| formula | space group | functional | cell volume per atom [A^3/atom] |
|---|---|---|---|
| monoclinic ThCI | No. 12 | r2SCAN+rVV10 | 26.7 |
| tetragonal LiCuTe | No. 129 | r2SCAN+rVV10 | 18.8 |